Simulation summary

r2SCAN predicts that MnGa4O8 (manganese gallium oxide) (C2/m) (metal: Li) has an onset voltage of reduction relative to lithium of 3.21 V and a Q_red (first step, Li uptake) of 46 mAh/g.